Calculated properties

LaPdAuAg (space group R3m) by HSE03 => computed band-gap energy 0.00 eV
CaPbF₆ (space group R3̄) by r2SCAN (remark: doubtful) => volume per atom 16.9 Å3/atom
La2Hf2O5Se2 (space group I4/mmm) by LDA => directional harmonic mean hole mass ⟨1/mh*⟩⁻¹ 0.516 mₑ
Pt₂CdAl (space group P4/mmm) by PBEsol => basal-plane ρλ 15.34 10⁻¹⁶ Ω m², ρ × λ parallel to the c axis 9.307 10⁻¹⁶ Ω m², Poisson's ratio νH in the Hill approximation 0.362, longitudinal wave velocity of the polycrystalline aggregate 4.182 km/s, aggregate shear-wave velocity VS 1.943 km/s, θD from the mean sound velocity 261.8 K